First-principles data

With optB86b-vdW on r2SCAN geometries, we obtain for Al in solid solution in Zr (P63/mmc, hexagonal) (remark: the same calculation in r2SCAN missed its lab check on differences between solutes) a Q_vac (equilibrium, from the most stable site) of 3.19 eV. With LAK on r2SCAN geometries, we obtain for a Zn atom (bonded to 5 O; to 6 O without the defect; 3.96 Å from the defect) at interstitial H (charge +1; as a hydroxyl; nearest metals In at 2.4 Å, In at 2.6 Å, Ga at 2.7 Å, In at 3.1 Å and In at 3.3 Å) in amorphous multicomponent oxide with In, Ga and Zn cations in a mole ratio of 2:2:1 (remark: such values missed their lab check; a learned potential made the glass; includes a lasting rearrangement of the glass; the sign means little, as η is near 1) a C_Q (e²qQ/h) of ⁶⁷Zn of 19.7 MHz. With r2SCAN+rVV10, we obtain for the etch step (*N)2(*NH)Si(NH2) + HF(g) → (*N)2SiF(NH2)···*NH2 (HF adding across the Si-N back bond (to *NH)) on β-Si3N4(0001) with 6.0 NH2 and 6.0 NH per nm² (1.50 nm² cell) (remark: the saddle covers only part of the step) a change in zero-point energy from the adsorbed state to the transition state of 0.03 eV and a difference in zero-point vibrational energy between the transition state and the separated reactants of 0.10 eV. Calculations on Al(N(CH3)2)2(EtCp) adsorbed on Al/Co-terminated CoAl(110) with detailed balance with unit sticking on rev-vdW-DF2 (remark: this method missed its lab check on binding energies) yield a log10 k_des (s⁻¹) at 200 °C of -14.5, a log10 k_des (s⁻¹) at 300 °C of -8.2 and a log10 k_des (s⁻¹) at 400 °C of -3.8. Calculations on an In atom (bonded to 5 O; 2.96 Å from the defect) at an O vacancy holding one H (charge -1; as H on metal; the missing O was bonded to 2 Ga and 1 Zn; nearest metals In at 1.8 Å, Zn at 2.1 Å, Ga at 2.7 Å, In at 3.0 Å and Ga at 3.1 Å) in amorphous multicomponent oxide with In, Ga and Zn cations in a mole ratio of 1:1:2 with HSE06 on r2SCAN geometries (remark: such values missed their lab check, which had only other elements; a learned potential made the glass; it may ionize in a larger cell; metals trap two of the electrons, and in HSE06 such forms are almost never as stable as charge +1; the sign means little, as η is near 1) yield a C_Q (e²qQ/h) of ¹¹⁵In of -247 MHz. With HSE06-D3//r2SCAN+rVV10, we obtain for BuNH2 adsorbed on Si(100)-(2×1), with one Cl on each dimer atom (coverage 0.85 per nm², intact) (remark: not checked against measurements) an adsorption energy, negative when adsorption is favourable of -0.57 eV. With RPBE//rev-vdW-DF2, we obtain for chd adsorbed on Al-terminated RuAl(100) (chd: 1,3-cyclohexadiene) (remark: the same calculation in rev-vdW-DF2 missed its lab check on binding energies) a harmonic Gibbs free energy of adsorption at 10 Pa and 200 °C of 0.65 eV, a harmonic Gibbs free energy of adsorption at 10 Pa and 300 °C of 0.94 eV and a harmonic Gibbs free energy of adsorption at 10 Pa and 400 °C of 1.22 eV. Calculations on free-standing GaTe monolayer with an Ga adatom with HSE06 (remark: such sites, shapes and spins missed their lab check) yield a total spin magnetization for charge state +1 of 0.0 μ_B, a total spin magnetization for charge state 0 of 1 μ_B and a total spin magnetization for charge state -1 of 0.0 μ_B. With B2GP-PLYP-D3(BJ)//ωB97X-D3(BJ), we obtain for the gas-phase dissociative electron attachment e⁻ + Nb(OEt)5 → Nb(OEt)4 + OEt⁻ (remark: not checked against measurements) a thermodynamic threshold energy at 0 K of 2.44 eV. With RPBE//rev-vdW-DF2, we obtain for the surface reaction SiF2I_ads → SiF2_ads + I_ads on CoSi(100), Co/Si termination (remark: not checked against measurements) a reaction energy at infinite separation of the adsorbed species of 0.10 eV. With harmonic transition-state theory on RPBE//rev-vdW-DF2, we obtain for the reaction CFC(O)O* → CC(O)O* + F* on Ir(111) a log₁₀ of the forward rate constant k_f (s⁻¹) at 200 °C of 7.1, a log₁₀ of the forward rate constant k_f (s⁻¹) at 300 °C of 8.2, a log₁₀ of the forward rate constant k_f (s⁻¹) at 400 °C of 8.9 and a log10 of the reverse reaction rate per site in s⁻¹ at unit coverages and 300 °C of 6.6. Calculations on an In atom (bonded to 6 O; 3.88 Å from the defect) at an O vacancy holding one H (charge -1; as H on metal; the missing O was bonded to 3 In and 1 Zn; nearest metals Zn at 1.8 Å, In at 2.2 Å, In at 2.7 Å, In at 2.8 Å and In at 3.4 Å) in amorphous multicomponent oxide with In, Ga and Zn cations in a mole ratio of 2:1:1 with LAK on r2SCAN geometries (remark: such values missed their lab check, which had only other elements; a learned potential made the glass; it may ionize in a larger cell; metals trap two of the electrons, and in HSE06 such forms are almost never as stable as charge +1) yield a C_Q (e²qQ/h) of ¹¹⁵In of -235 MHz. Calculations on an F atom (bonded to Si of the surface) of reacted WF6 (split into CH3F5W (with CH3 from the slab, with no bond to the surface) and F (on Si)) on CH3-functionalized α-cristobalite SiO2(101) with 4.9 Si–CH3 sites/nm² (0.61 nm⁻² coverage) with r2SCAN+rVV10 (remark: other products may be lower) yield an adsorbate–substrate bond distance d(F–Si) of 1.60 Å and a vertical offset Δz from the highest non-H atom of the pre-adsorption surface of -0.9 Å. Calculations on monoclinic ZrO2, space group P21/c, doped with scandium (6.25% of cation sites) and containing 1.56% compensating oxygen vacancies (+3% biaxial strain relative to the polar phase's (001) plane, lowest-energy orientation for this phase, one Zr30Sc2O63 SQS cell) with r²SCAN (remark: not checked against measurements) yield a ⟨ε^S⟩, static relative permittivity of 20.3, an out-of-plane static dielectric constant at constant strain, long and twofold axes lying in the film plane of 21.9, an average ion-clamped dielectric constant ε_∞ of 4.79, a lowest principal clamped static permittivity ε^S of 17.5, an intermediate principal component of the static permittivity tensor (clamped) of 21.3 and a greatest principal value of the static relative permittivity tensor at zero strain change of 22.0. With harmonic transition-state theory on optB88-vdW//rev-vdW-DF2, we obtain for CH2NH2(a) → CH2NH(a) + H(a) on the Cu(111) facet (remark: the same calculation in rev-vdW-DF2 missed its lab check on barriers) a log₁₀ of the forward rate constant k_f (s⁻¹) at 200 °C of 4.6, a log₁₀ of the forward rate constant k_f (s⁻¹) at 300 °C of 6.5, a log₁₀ of the forward rate constant k_f (s⁻¹) at 400 °C of 7.8 and a log10 of the reverse reaction rate per site in s⁻¹ at unit coverages and 300 °C of 5.5. Calculations on the reaction Mo(CO)6 → Mo(CO)5* + CO on amorphous Ta2O5 with 4.7 OH per nm² (1.27 nm² cell) with rev-vdW-DF2//r2SCAN+rVV10 (remark: not checked against measurements; one patch of a glass that a learned potential made; the slab has a lower form) yield a ΔE_r for forming the adsorbed products from the non-interacting reactants of 0.05 eV, a reaction energy from the separated reactants to the separated products of 0.31 eV and an E_des of the gaseous product of 0.26 eV.